DFT results

Pd2CuAg (space group No. 123) was studied in r2SCAN, where its mean Bader basin volume (Pd) equals 16.0 Å³, its mean Bader basin volume (Cu) equals 10.9 Å³ and its mean Bader basin volume (Ag) equals 15.6 Å³.
Cs2InSbI6 (space group R-3) was studied in r2SCAN+rVV10, where its mean Bader basin volume (Cs) equals 45.2 Å³, its mean Bader basin volume (In) equals 24.6 Å³, its mean Bader basin volume (Sb) equals 23.6 Å³ and its mean Bader basin volume (I) equals 53.1 Å³.
MgVB4 (space group No. 71) was studied in r2SCAN, where its mean Bader basin volume (Mg) equals 4.5 Å³, its mean Bader basin volume (V) equals 9.1 Å³ and its mean Bader basin volume (B) equals 9.5 Å³.
La2Pt3AuGa4 (space group No. 115) was studied in r2SCAN, where its mean Bader basin volume (La) equals 21.5 Å³, its mean Bader basin volume (Pt) equals 25.1 Å³, its mean Bader basin volume (Au) equals 23.0 Å³ and its mean Bader basin volume (Ga) equals 14.4 Å³.
Rh2AuIn (space group No. 225) was studied in r2SCAN, where its mean Bader basin volume (Rh) equals 16.2 Å³, its mean Bader basin volume (Au) equals 17.6 Å³ and its mean Bader basin volume (In) equals 14.4 Å³.
ScPd2ZnAl2 (space group No. 164) was studied in r2SCAN, where its mean Bader basin volume (Sc) equals 11.1 Å³, its mean Bader basin volume (Pd) equals 26.0 Å³, its mean Bader basin volume (Zn) equals 14.4 Å³ and its mean Bader basin volume (Al) equals 9.2 Å³.
Bi3In4S10 (space group No. 2) was studied in r2SCAN, where its mean Bader basin volume (Bi) equals 24.1 Å³, its mean Bader basin volume (In) equals 15.3 Å³ and its mean Bader basin volume (S) equals 26.6 Å³.
Within r2SCAN, Nb4InC2S (space group P-6m2) is found to have a mean Bader basin volume (Nb) of 13.3 Å³, a mean Bader basin volume (In) of 23.9 Å³, a mean Bader basin volume (C) of 11.6 Å³ and a mean Bader basin volume (S) of 18.2 Å³.
Within r2SCAN, SrMnRhO6 (space group No. 149) is found to have a mean Bader basin volume (Sr) of 17.5 Å³, a mean Bader basin volume (Mn) of 6.5 Å³, a mean Bader basin volume (Rh) of 9.9 Å³ and a mean Bader basin volume (O) of 14.0 Å³.
Within r2SCAN, Y2Ni3PdAs4 (space group P-4m2) is found to have a mean Bader basin volume (Y) of 15.3 Å³, a mean Bader basin volume (Ni) of 13.3 Å³, a mean Bader basin volume (Pd) of 18.1 Å³ and a mean Bader basin volume (As) of 19.3 Å³.
Within r2SCAN, TbRh2Ge2 (space group I4/mmm) is found to have a mean Bader basin volume (Tb) of 17.0 Å³, a mean Bader basin volume (Rh) of 18.4 Å³ and a mean Bader basin volume (Ge) of 16.6 Å³.
Ca2AgIn3 (space group No. 25) was studied in r2SCAN, where its mean Bader basin volume (Ca) equals 15.2 Å³, its mean Bader basin volume (Ag) equals 28.5 Å³ and its mean Bader basin volume (In) equals 32.0 Å³.
Within r2SCAN+rVV10, RhOF (space group No. 59) is found to have a mean Bader basin volume (Rh) of 11.9 Å³, a mean Bader basin volume (O) of 9.9 Å³ and a mean Bader basin volume (F) of 12.2 Å³.
Y6Ge2Te3Se (space group C2/m) was studied in r2SCAN+rVV10, where its mean Bader basin volume (Y) equals 16.6 Å³, its mean Bader basin volume (Ge) equals 35.3 Å³, its mean Bader basin volume (Te) equals 40.2 Å³ and its mean Bader basin volume (Se) equals 32.9 Å³.
NiPdAlF6 (space group No. 15) was studied in r2SCAN+U, where its mean Bader basin volume (Ni) equals 9.1 Å³, its mean Bader basin volume (Pd) equals 21.1 Å³, its mean Bader basin volume (Al) equals 3.0 Å³ and its mean Bader basin volume (F) equals 13.7 Å³.
InAlSe3 (space group No. 169) was studied in r2SCAN+rVV10, where its mean Bader basin volume (In) equals 19.1 Å³, its mean Bader basin volume (Al) equals 6.2 Å³ and its mean Bader basin volume (Se) equals 35.8 Å³.
Within r2SCAN, Ti3O3N2 (space group No. 8) is found to have a mean Bader basin volume (Ti) of 7.3 Å³, a mean Bader basin volume (O) of 13.7 Å³ and a mean Bader basin volume (N) of 14.4 Å³.
Within r2SCAN, Y3IrPd2In3 (space group No. 189) is found to have a mean Bader basin volume (Y) of 16.0 Å³, a mean Bader basin volume (Ir) of 25.7 Å³, a mean Bader basin volume (Pd) of 27.4 Å³ and a mean Bader basin volume (In) of 22.4 Å³.
Within r2SCAN, La2AgIn3 (space group No. 156) is found to have a mean Bader basin volume (La) of 25.0 Å³, a mean Bader basin volume (Ag) of 26.6 Å³ and a mean Bader basin volume (In) of 30.2 Å³.
Ba2RhZn (space group No. 11) was studied in r2SCAN, where its mean Bader basin volume (Ba) equals 33.8 Å³, its mean Bader basin volume (Rh) equals 35.5 Å³ and its mean Bader basin volume (Zn) equals 29.2 Å³.
Within r2SCAN, melilite-type Ca2ZnSi2O7 is found to have a mean Bader basin volume (Ca) of 12.4 Å³, a mean Bader basin volume (Zn) of 10.0 Å³, a mean Bader basin volume (Si) of 2.9 Å³ and a mean Bader basin volume (O) of 15.9 Å³.
Within r2SCAN+rVV10, Tl2TcCl4F2 (space group No. 12) is found to have a mean Bader basin volume (Tl) of 28.3 Å³, a mean Bader basin volume (Tc) of 11.6 Å³, a mean Bader basin volume (Cl) of 26.1 Å³ and a mean Bader basin volume (F) of 14.9 Å³.
YbPdPb (space group No. 189) was studied in r2SCAN, where its mean Bader basin volume (Yb) equals 16.7 Å³, its mean Bader basin volume (Pd) equals 23.9 Å³ and its mean Bader basin volume (Pb) equals 27.4 Å³.
Ca2CoScO6 (space group No. 14) was studied in r2SCAN+U, where its mean Bader basin volume (Ca) equals 11.3 Å³, its mean Bader basin volume (Co) equals 6.3 Å³, its mean Bader basin volume (Sc) equals 8.0 Å³ and its mean Bader basin volume (O) equals 12.4 Å³.